Calculations on a surface W atom (bonded to 10 W, and to C of the adsorbate; 0.1 Å above the adsorbate-free surface's top heavy atom) beside intact adsorbed 1,3-dimethylimidazol-2-ylidene on bare W(110) (coverage 0.88 per nm²) with PBEsol ΔSCF on r2SCAN+rVV10 geometries (remark: its lab check passed, but had no case like this) yield a W 4f7/2 BE (vs. E<sub>F</sub>, one-point calibration to experiment) of 31.18 eV and a XPS chemical shift of W 4f7/2 from the substrate component of -0.21 eV.
With r2SCAN+rVV10, we obtain for Lu-doped polar orthorhombic Hf<sub>0.5</sub>Zr<sub>0.5</sub>O<sub>2</sub> (Pca2₁) with Lu on 6.25% of cation sites and charge-compensating vacancies on 1.56% of O sites ((001) film, 0% biaxial strain, one Hf<sub>15</sub>Zr<sub>15</sub>Lu<sub>2</sub>O<sub>63</sub> SQS) a theoretical density of 8.309 g/cc and an effective polar-mode frequency of 306 cm^-1.
With r2SCAN on HSE06 geometries, we obtain for Si on Ga's site next to Zn on Ga's site in InGaZnO4 (P2/m) (Ga and Zn ordered in rows, charge +1, spin 1/2, about C1 symmetry, nucleus: Si with 4 O at 1.64 to 1.68 Å, part of the defect, 5.18 Å from the atom with the most spin) a Voronoi atomic spin population ρ of 0.000 electrons.
With r2SCAN+rVV10, we obtain for the reaction GaCH3(g) + H* → GaH(CH3)* (insertion in a surface bond) at a surface Al atom on AlN(0001):H (75% H coverage of the top-layer atoms, lateral cell area 1.00 nm²) (remark: the saddle may be that of another motion) a Bader net atomic charge on the reacting Al atom, transition state of 2.34 e, a Bader net atomic charge on the reacting H atom, transition state of -0.34 e and a Bader net atomic charge on the reacting Ga atom, transition state of 0.06 e.
Calculations on wurtzite-type AlN with calcium substituted on 16.7% and zirconium on 16.7% of the cation sites (fully relaxed, single Al<sub>32</sub>Ca<sub>8</sub>Zr<sub>8</sub>N<sub>48</sub> SQS) with r2SCAN+rVV10 yield an average effective coordination number of N of 3.5 and a d<sub>mean</sub>(N), bond length of 1.948 angstrom.
With HSE06 on r2SCAN+rVV10 geometries, we obtain for lutetium-doped AlN, hexagonal BN-like polymorph with planarity enforced, 16.7% cation-site doping (on a wurtzite-phase (0001) template at +3% epitaxial strain, single quasirandom Al<sub>40</sub>Lu<sub>8</sub>N<sub>48</sub> supercell) (remark: not checked against measurements) a VBM relative to the wurtzite film's VBM (anion-aligned) of 1.10 eV and a bottom of the conduction band relative to that in the wurtzite film after aligning at the anion sites of 0.15 eV.
Calculations on the gas-phase ion-pair formation e⁻ + iPr-amd → CH3CHNC(CH3)NCH(CH3)2⁺ + CH3⁻ + e⁻ (parent molecule: the neutral radical of the N,N'-diisopropylacetamidinato ligand) with B2GP-PLYP-D3(BJ)//ωB97X-D3(BJ) (remark: not checked against measurements) yield a thermodynamic energy threshold E<sub>thr</sub> at 0 K of 8.96 eV.
With scalar-relativistic Hartree-Fock, we obtain for an isolated pair of neutral Se and Nb atoms (lowest electronic state found, relative to the separate atoms) (remark: not checked against measurements) an interatomic potential energy U(r) at r = 0.3 Å of 8814.5 eV, an interatomic potential energy U(r) at r = 0.35 Å of 5916.8 eV, an interatomic potential energy U(r) at r = 0.4 Å of 4103.9 eV, an interatomic potential energy U(r) at r = 0.45 Å of 2969.9 eV, an interatomic potential energy U(r) at r = 0.5 Å of 2184.5 eV and an interatomic potential energy U(r) at r = 0.6 Å of 1156.3 eV.
Calculations on one CO molecule in SiO<sub>2</sub> in a low-density amorphous state (saddle-point configuration at one amorphous cell's Si8O8 ring bottleneck, nearest atom 2.4 Å from the center in the gas-free matrix, minimum penetrant–matrix distance C–O 2.61 Å) with r2SCAN+rVV10 (remark: the glass is a bond-switching model) yield a net Bader charge on the molecule of -0.02 e, an intramolecular bond distance of 1.139 angstrom, a maximum displacement magnitude among the glass matrix atoms of 0.38 angstrom and a ΔE<sub>strain</sub> of the amorphous host of 0.22 eV.
Calculations on the reaction Rh(C2H4)2(Cp)* → Rh(C2H4)(Cp)* + C2H4* on Rh(111) precovered with 3.8 NH per nm² (1.57 nm² surface supercell) with rev-vdW-DF2 (remark: this method missed its lab check on clean surfaces' barriers; only an estimate, as no saddle converged) yield an E<sub>a</sub> from the adsorbed reactant of 1.13 eV and a change in transition-state energy from the clean surface, with both energies relative to the gas of 0.07 eV.
Calculations on a Sb dopant on a Si site (Sb<sub>Si</sub>) in β-Si<sub>3</sub>N<sub>4</sub> (+1 charge state, 1 × 10²⁰ defects per cm³, excluding scattering by free carriers, isotropic average) with HSE06 (partly with r2SCAN force constants) + T-matrix and Boltzmann transport (remark: the same calculation in r2SCAN missed its lab check on dopants that give free carriers; the defect's scattering is probably a little low; may not be converged in the phonon mesh; this method makes the pure crystal's conductivity far too high) yield a κ<sub>lat</sub> at room temperature with boundary scattering (L = 20 nm) of 17.6 W/mK, a κ<sub>lat</sub> at room temperature with boundary scattering (L = 100 nm) of 31.2 W/mK and a κ<sub>lat</sub> at room temperature with boundary scattering (L = 1000 nm) of 47.1 W/mK.
With optB88-vdW//rev-vdW-DF2, we obtain for the elementary step Ru(CO)<sub>4</sub>* → Ru(CO)<sub>3</sub>* + CO* on Ru(0001) at an O precoverage of 7.9 nm⁻² (1.02 nm² surface supercell) (remark: the same calculation in rev-vdW-DF2 missed its lab check on clean surfaces' barriers) an E<sub>a</sub> from the adsorbed reactant of 0.15 eV, a reverse barrier height, E<sub>b</sub>,rev, from products at infinite separation on the surface of 0.32 eV and a saddle-point energy with respect to the gaseous reactant of -2.48 eV.
With LDA, we obtain for a 3-layer stack of WS2 in AbA CaC AbA stacking (sites lettered from the bottom, anions in capitals, doped by two symmetric gates, carriers at 300 K, atoms held fixed) (remark: not checked against measurements) a fraction of the doped electrons in layer 1 from the bottom at n = 1×10¹³ cm⁻² of 0.24, a fraction of the doped electrons in layer 2 from the bottom at n = 1×10¹³ cm⁻² of 0.53, a fraction of the doped electrons in layer 3 from the bottom at n = 1×10¹³ cm⁻² of 0.24, a fraction of the doped electrons in layer 1 from the bottom at n = 3×10¹³ cm⁻² of 0.26, a fraction of the doped electrons in layer 2 from the bottom at n = 3×10¹³ cm⁻² of 0.48 and a fraction of the doped electrons in layer 3 from the bottom at n = 3×10¹³ cm⁻² of 0.26.
With r2SCAN-D4//ωB97X-D3(BJ), we obtain for gaseous SiH3 (name: silyl radical) an adiabatic ionization energy of 8.34 eV.
Calculations on one Cu adatom on free-standing graphene with a H-saturated four-atom hole (one C and its three neighbours removed), one H per each of 6 edge atoms with RPBE on r2SCAN+rVV10 geometries (remark: the same calculation in r2SCAN+rVV10 missed its lab check) yield an adsorption energy at the most stable site, relative to the isolated atom (positive = bound) of 0.89 eV, a transition-state energy for penetration relative to the free atom of 0.08 eV, an energy relative to an adatom on the pristine sheet at its deepest site of -0.99 eV and a ΔE<sub>TS</sub> for passing through the sheet (ref. adatom on pristine sheet) of -0.02 eV.
With rev-vdW-DF2, we obtain for the decomposition of surface-bound BH<sub>3</sub> to surface-bound BH<sub>2</sub> and H on Mo(110) with 8.9 coadsorbed Cl atoms per nm² (1.12 nm² surface supercell) a TS B···H distance (bond cleavage) of 1.77 angstrom, a magnitude of the imaginary frequency at the transition state in the rigid-slab approximation of 665 cm^-1, a Q<sub>ads</sub>^TS (Bader, net) of -0.80 e and a zero-point vibrational energy correction to the forward reaction barrier of -0.06 eV.